Computed values

Task: estimate the r2SCAN meta-GGA result for TiNi4Be8 in I4/mmm.
Answer: total magnetic moment per atom 0.00 μB/atom